Simulation summary

* NbTiHf5N7 [R3m, #160], substitutional Sn impurity at the Hf site (SnHf) (site 4 of 5), 20% Sn doping: r²SCAN+SOC N(E) within ~0.4 eV of EF 0.249 states/eV per atom